Computed values

Q: What does GGA-PBEsol give for a Co(Mg) center (6-fold site) in Mg2SiO4 (Cmc21) (5% Co)?
A: The net spin magnetisation per cell is 3 μ_B and the max. atomic spin moment ms is 2.446 μ_B.

Task: estimate the PBEsol+SOC result for Te substituting for Bi (site 2 of 2) in SrPdBi2O6 (R3) (1 in 8).
Answer: net spin magnetisation per cell 0.990 μ_B, max. atomic spin moment ms 0.524 μ_B and magnitude of the largest atomic orbital magnetic moment 0.071 μ_B

Q: What does GGA-PBEsol give for Au substituting for Sn in rutile SnO2 (P42/mnm) (12.5% Au) (remark: doubtful)?
A: The net spin magnetisation per cell is 0.469 μ_B and the max. atomic spin moment ms is 0.185 μ_B.

Q: What does r2SCAN+D3(BJ) give for vanadium at the Te position in smirnite (Bi2TeO5) (1 in 4)?
A: The net spin magnetisation per cell is 1 μ_B and the max. atomic spin moment ms is 0.705 μ_B.

Q: What does GGA-PBEsol give for a neutral V(Fe) center in Heusler TiFe2Ga (32-atom cell) (remark: doubtful)?
A: The net spin magnetisation per cell is 6.393 μ_B.

Task: estimate the r²SCAN result for a H(O) center (site 1 of 3) in langasite-type Ba3Ga3Si2NbO14 (7.14% H).
Answer: net spin magnetisation per cell 1 μ_B and max. atomic spin moment ms 0.546 μ_B

Q: What does GGA-PBEsol give for Fe substituting for In in CuAu-ordered CuInS2 (P-4m2) (1 in 8) (remark: doubtful: the moment doesn't fit the electron count, so bands are partly filled on this k-mesh)?
A: The net spin magnetisation per cell is 4.157 μ_B and the max. atomic spin moment ms is 3.131 μ_B.

Task: estimate the WC result for Sn substituting for Co (6-fold site) in Ti4Co7Ge6 (Im-3m) (1 in 14) (remark: doubtful).
Answer: net spin magnetisation per cell 0.000 μ_B

Task: estimate the r2SCAN+D3(BJ)-ATM result for Ge substituting for As (site 2 of 2) in In3N2As (P3m1) (1 in 6) (remark: doubtful: the moment doesn't fit the electron count, so bands are partly filled on this k-mesh).
Answer: net spin magnetisation per cell 0.748 μ_B and max. atomic spin moment ms 0.089 μ_B

Task: estimate the OFR2 result for vanadium at the Ge position in orthorhombic MgGeN2 (Pna21) (1 in 8).
Answer: net spin magnetisation per cell 1 μ_B and max. atomic spin moment ms 0.894 μ_B

Q: What does DFT-LDA give for a neutral Y vacancy in BaY2O4 (Cmcm) (28-atom cell)?
A: The net spin magnetisation per cell is 3 μ_B and the max. atomic spin moment ms is 0.643 μ_B.

Task: estimate the WC result for vanadium at the Ge position in LT-TiPtGe (25% V) (remark: doubtful: the moment doesn't fit the electron count, so bands are partly filled on this k-mesh).
Answer: net spin magnetisation per cell 1.581 μ_B and max. atomic spin moment ms 1.601 μ_B

Task: estimate the SCAN result for a Na(Mg) center in lithium niobate-type MgTiO3 (1 in 8).
Answer: net spin magnetisation per cell 1 μ_B and max. atomic spin moment ms 0.121 μ_B

Q: What does r²SCAN give for a Si(Bi) center in tetragonal zircon BiVO4 (I41/amd) (1 in 6)?
A: The net spin magnetisation per cell is 1 μ_B and the max. atomic spin moment ms is 0.924 μ_B.

Q: What does HLE17 give for a Ti(Fe) center in naquite (FeSi) (6.25% Ti) (remark: doubtful)?
A: The net spin magnetisation per cell is 11.98 μ_B and the max. atomic spin moment ms is 1.870 μ_B.

Q: What does GGA-PBEsol give for a neutral F interstitial in MgZnO2 (P2/m) (32-atom cell) (remark: doubtful)?
A: The net spin magnetisation per cell is 0.500 μ_B and the max. atomic spin moment ms is 0.210 μ_B.

Task: estimate the HSE result for a Cr(Nb) center in NbPt2 (Immm) (1 in 9) (remark: doubtful).
Answer: net spin magnetisation per cell 1.931 μ_B

Q: What does r²SCAN give for a Hg(Al) center (site 3 of 6) in MnCu3Al6 (P3m1) (1 in 24) (remark: doubtful)?
A: The net spin magnetisation per cell is 8.307 μ_B.

Q: What does HSE give for an Au(Mg) center in MgZn5SeTe5 (P3m1) (1 in 4) (remark: doubtful)?
A: The net spin magnetisation per cell is 0.500 μ_B and the max. atomic spin moment ms is 0.046 μ_B.

Q: What does rMS-RPBEl give for a Ti(Lu) center in pyrochlore Lu2Sn2O7 (1 in 8)?
A: The net spin magnetisation per cell is 1 μ_B and the max. atomic spin moment ms is 0.915 μ_B.

Task: estimate the r²SCAN result for a P(O) center (site 2 of 3) in Cs3HSe2O8 (C2/m) (12.5% P).
Answer: net spin magnetisation per cell 1 μ_B

Q: What does N12 give for zinc on the boron site in a sheet of uranyl metaborate (substitution level 1/6)?
A: The net spin magnetisation per cell is 1 μ_B and the max. atomic spin moment ms is 0.263 μ_B.

Task: estimate the r²SCAN result for Fe substituting for Ga in In3GaP4 (Pm) (1 in 4).
Answer: net spin magnetisation per cell 5 μ_B and max. atomic spin moment ms 3.594 μ_B

Task: estimate the MS2 result for a Se(S) center (site 4 of 4) in MnSb2S4 (P-1) (1 in 16) (remark: not the ground state).
Answer: net spin magnetisation per cell 20 μ_B and max. atomic spin moment ms 4.360 μ_B

Q: What does GGA-PBEsol give for a Ga(Co) center in CoCr2O4 (I41/amd) (1 in 4) (remark: doubtful: the moment doesn't fit the electron count, so bands are partly filled on this k-mesh)?
A: The net spin magnetisation per cell is 15.82 μ_B and the max. atomic spin moment ms is 2.781 μ_B.

Q: What does r²SCAN give for a neutral Cl(Mn) center in cubic CsMnCl3 (30-atom cell)?
A: The net spin magnetisation per cell is 2 μ_B and the max. atomic spin moment ms is 4.461 μ_B.

Q: What does r²SCAN give for a Cu(Si) center in γ-Ni2SiO4 (1 in 4) (remark: doubtful)?
A: The net spin magnetisation per cell is 13 μ_B and the max. atomic spin moment ms is 1.582 μ_B.

Task: estimate the WC result for a neutral V(Li) center (site 3 of 3) in Li2TaO3 (C2/m) (36-atom cell) (remark: doubtful: the moment doesn't fit the electron count, so bands are partly filled on this k-mesh).
Answer: net spin magnetisation per cell 0.808 μ_B and max. atomic spin moment ms 0.132 μ_B

Q: What does r2SCAN+rVV10 give for a neutral V(Se) center (site 3 of 3) in HfZrSSe3 (P2/m) (24-atom cell) (remark: doubtful: the moment doesn't fit the electron count, so bands are partly filled on this k-mesh)?
A: The net spin magnetisation per cell is 1.642 μ_B and the max. atomic spin moment ms is 0.266 μ_B.

Q: What does TASK give for a Hf(Lu) center in M-type LuTaO4 (1 in 4)?
A: The net spin magnetisation per cell is 1 μ_B and the max. atomic spin moment ms is 0.710 μ_B.

Task: estimate the ωB97X result for a neutral V(Sb) center in Ga2Al2P3Sb (P3m1) (32-atom cell) (remark: doubtful).
Answer: net spin magnetisation per cell 0.500 μ_B and max. atomic spin moment ms 0.116 μ_B

Task: estimate the r²SCAN result for a neutral V(Zr) center in CdZrF6 (Fm-3m) (32-atom cell).
Answer: net spin magnetisation per cell 4 μ_B and max. atomic spin moment ms 0.473 μ_B